First-principles data

## Cu at the (10-13)[1-210] symmetric tilt grain boundary in hcp Ru, substituting for Ru, 4.5 solute atoms per nm²
r2SCAN + Landauer transport results
remark: this method missed its lab check on pure metals' clean boundaries; may not be converged
segregation-induced change in GB specific resistance: 0.173 fΩ m²
AR: 0.492 fΩ m²
mean reflection coefficient for electrons: 46.4 %
areal Landauer conductance: 0.9437 ×10¹⁵ S/m²

## the reaction COOH* → CO2* + H* on Mo/N-terminated β-Mo2N(001)
harmonic transition-state theory on rev-vdW-DF2 results
remark: this method missed its lab check on barriers
log10(k$_f$/s⁻¹) at 200 °C: 5.0
log10(k$_f$/s⁻¹) at 300 °C: 6.3
log10(k$_f$/s⁻¹) at 400 °C: 7.3
log10 of the reverse rate constant in s⁻¹ at 300 °C, per site at unit coverages: -1.9

## otherwise bare Ge(001)-(2×1) strained +1.5% in plane, reaction Cl* + H* → HCl(g) (recombinative desorption) at the two atoms of one dimer (Ge-Cl and Ge-H), periodic surface cell, 2.64 nm²
transition-state theory on HSE06-D3(BJ)//r2SCAN+rVV10 results
remark: r2SCAN+rVV10 missed its lab check on barriers; the products lie above the transition state
common logarithm of the reaction rate constant over the barrier (s⁻¹) at T = 300 °C: -0.7
common logarithm of the reaction rate constant over the barrier (s⁻¹) at T = 400 °C: 1.4
common logarithm of the reaction rate constant over the barrier (s⁻¹) at T = 500 °C: 2.9

## an isolated pair of neutral Ne atoms, lowest electronic state found, relative to the separate atoms
scalar-relativistic r2SCAN results
remark: this method missed its lab check on noble gases' repulsion below 80 eV
interatomic potential at 0.1 Å: 7646.8 eV
interatomic potential at 0.125 Å: 5365.9 eV
interatomic potential at 0.15 Å: 3960.5 eV
interatomic potential at 0.2 Å: 2396.4 eV
interatomic potential at 0.25 Å: 1569.9 eV
interatomic potential at 0.3 Å: 1060.8 eV

## interstitial Mg atom in densified a-SiO$_2$, E$_F$ halfway between the valence and conduction band edges
r2SCAN+rVV10 on r2SCAN geometries results
remark: not checked against measurements; the glass is a bond-switching model
q of the most stable charge state: 2 e

## an isolated pair of neutral Be and As atoms, lowest electronic state found, classical scattering by the repulsive part of the potential, by centre-of-mass energy
scalar-relativistic ωB97M-V results
remark: not checked against measurements
cross section for momentum transfer at an energy of 100 eV: 1.98 Å²
cross section for momentum transfer at an energy of 300 eV: 1.03 Å²
cross section for momentum transfer at an energy of 1000 eV: 0.440 Å²
cross section for momentum transfer at an energy of 3000 eV: 0.169 Å²

## (0001) surface of β-Si$_3$N$_4$ bearing 6.0 NH$_2$ and 6.0 NH per nm², after 0.7 NH$_2$ per nm² were replaced by Br, 1.50 nm^2 surface supercell
RPBE//r2SCAN+rVV10 results
vacuum level shift relative to the unmodified surface, referenced to the electrostatic potential deep in the slab: 0.32 eV

## polar orthorhombic (Pca21) Hf0.5Zr0.5O2 with Sr on 6.25% of the cation sites and compensating vacancies on 3.12% of the O sites, (001) film at -2% biaxial strain, one quasi-random Hf15Zr15Sr2O62 cell
r2SCAN+rVV10 results
density ρ: 8.169 g/cm^3
effective frequency of the polar phonons: 312 cm⁻¹

## clean (110) surface of tungsten, reaction HfCp2Me2 → Hf(C5H5)2Me* + Me* (HfCp2Me2 = bis(cyclopentadienyl)dimethylhafnium) at a full inhibitor layer of acetic acid (bound by AcOH → C2H3O2* + ½ H2; 7.4 per nm²), less one molecule per cell,, A = 1.48 nm², P = 10 Pa
transition-state theory on r2SCAN+rVV10 results
remark: not checked against measurements; from a constrained structure, not a true saddle; the inhibitors move aside, over an unknown barrier; with estimated vibrations
log₁₀ of the Arrhenius prefactor for the surface reaction starting from the adsorbed state, in s⁻¹, at 250 °C: 10.0
log10 of the forward rate constant from the adsorbed state (s⁻¹) at 250 °C: -38.9

## isolated Co adatom on Co(0001) with 0.25 ML of Ti substituted into the surface layer
transition-state theory on r2SCAN+rVV10 with RPBE's prefactor results
remark: not checked against measurements; the added element's arrangement is assumed
hop frequency per pathway in the easiest direction at 25 °C: 0.025 s⁻¹
hop frequency per pathway in the easiest direction at 100 °C: 18 s⁻¹
hop frequency per pathway in the easiest direction at 250 °C: 32000 s⁻¹
hop frequency per pathway in the easiest direction at 400 °C: 2.1e+06 s⁻¹

## gaseous In(allyl), name: (allyl)indium
ωB97M-V//ωB97X-D3(BJ) results
remark: not checked against measurements; a structure keeps a stray imaginary mode
vertical ionization potential: 7.46 eV
adiabatic ionization energy: 6.89 eV
vertical electron affinity: 0.09 eV
adiabatic electron affinity (AEA): 0.15 eV

## HfI$_3$* dissociation to HfI$_2$* + I* over Si-terminated HfSi(210) (lattice constants b < c < a)
RPBE//rev-vdW-DF2 results
remark: this method puts whole depositions too far uphill
reaction energy at infinite separation of the adsorbed species: 0.38 eV

## amorphous In-Ga-Zn oxide (In:Ga:Zn = 2:2:1), In atom (neighbours O at 2.12, 2.14, 2.22, 2.23, 2.24 and 2.29 Å; nearest metal Ga at 3.03 Å; 3.29 Å from the defect) at interstitial H (charge +1; as a hydroxyl; nearest metals Ga at 2.4 Å, In at 2.5 Å, Ga at 2.7 Å, Ga at 2.8 Å and In at 3.2 Å)
r²SCAN results
remark: such values missed their lab check, which had only other elements; a learned potential made the glass; the sign means little, as η is near 1
¹¹⁵In quadrupolar coupling constant C_Q: 120 MHz
quadrupolar asymmetry parameter η$_Q$: 0.90

## bare amorphous HfO2, recoil ejection of O from the surface, momentum imparted along the outward normal to the topmost atom, O, held to the surface by 2 O-Hf bonds, 1.19 nm² surface cell at 0 K
r²SCAN results
remark: not checked against measurements; a learned potential made the glass
E$_{removal}$ (neutral O to infinite separation, unrelaxed): 9.57 eV

## the reaction CHNH* → CH* + NH* on Hf/N-terminated HfN(100)
rev-vdW-DF2 results
remark: the program warned about an electronic state; a much lower path may exist
C-N separation at the saddle point for the dissociating bond: 2.12 angstrom
ν$_{imag}$ of the transition state (magnitude, slab frozen): 325 cm⁻¹
net Bader charge on the adsorbate in the activated complex: -0.97 e
change in forward activation energy on including zero-point energy: -0.07 eV

## wurtzite AlN with Mg on 16.7% of the cation sites and Hf on 16.7% of the cation sites, (0001) film at +2% biaxial strain, one quasi-random Al32Mg8Hf8N48 cell
r2SCAN+rVV10 results
mean in-plane Born effective charge of Al (plane normal to c): 2.61 e
average Born effective charge of Al along the c axis: 2.79 e
mean in-plane Born effective charge of Mg (plane normal to c): 1.84 e
average Born effective charge of Mg along the c axis: 2.06 e
mean in-plane Born effective charge of Hf (plane normal to c): 3.54 e
average Born effective charge of Hf along the c axis: 4.20 e